Q: What does PET-OMat-S (machine-learned potential) give for tetragonal Cu5AgRu2 in P4/mmm?
A: The formation energy is 0.3 eV per atom.

Q: What does MACE-MPA-0 (machine-learned potential) give for rhombohedral ordered In0.5Al0.5P0.25Sb0.75 in R3m?
A: The formation energy is -0.2 eV per atom.

Q: What does r2SCAN+SOC give for tetragonal ordered Ba0.5Ca0.5MoN in P-4m2?
A: The formation energy is -0.3 eV per atom.

Task: estimate the hybrid DFT (HSE06) result for trigonal Ga2Ni2ScLa in P-3m1.
Answer: formation energy -0.6 eV per atom

Task: estimate the DFT-PBEsol result for orthorhombic ordered Ta0.5Nb0.5As in Imm2.
Answer: formation energy -0.7 eV per atom

Task: estimate the r2SCAN+rVV10 result for monoclinic ordered BiPTe2I1.5Br0.5 in Cm (remark: doubtful: it includes the strain energy of another functional's geometry).
Answer: formation energy -0.3 eV per atom

Task: estimate the MACE-MPA-0 (machine-learned potential) result for tetragonal CuAg2AsO4 in I-4.
Answer: formation energy -0.8 eV per atom

Q: What does DFT-PBEsol give for Sr5MgSe4S2 in C2/m?
A: The formation energy is -1.9 eV per atom.

Q: What does DFT-PBEsol give for triclinic ordered GaAlTe2.5Se0.5 in P1?
A: The formation energy is -0.4 eV per atom.

Q: What does BEEF-vdW give for cubic ordered PdIn0.5Al0.5 in Fm-3m (remark: doubtful: it includes the strain energy of another functional's geometry)?
A: The formation energy is -0.6 eV per atom.

Q: What does DFT (LDA) give for tetragonal SnTi2LaC in P4/mmm (remark: doubtful: it includes the strain energy of another functional's geometry)?
A: The formation energy is -0.2 eV per atom.

Task: estimate the DFT-PBEsol result for RuNiCu2Al4 in Pmmm.
Answer: formation energy -0.5 eV per atom